Calculations on Ge-doped tetragonal ZrO₂ (P42/nmc) with 6.25% of the cation sites substituted (clamped to the polar phase's (001) plane at -3% biaxial strain, in its own lowest orientation, one quasi-random Zr30Ge2O64 cell) with r2SCAN+rVV10 yield a mean Bader charge of Ge of 2.51 e, a mean Bader charge of Zr of 2.69 e and a mean Bader charge of O of -1.34 e.
Calculations on polar orthorhombic (Pca21) Hf0.5Zr0.5O2 with Ge on 6.25% of the cation sites (clamped to the polar phase's (001) plane at -1% biaxial strain, in its own lowest orientation, one quasi-random Hf15Zr15Ge2O64 cell) with r2SCAN+rVV10 yield a mean Bader charge of Ge of 2.52 e, a mean Bader charge of Hf of 2.73 e, a mean Bader charge of Zr of 2.69 e and a mean Bader charge of O of -1.35 e.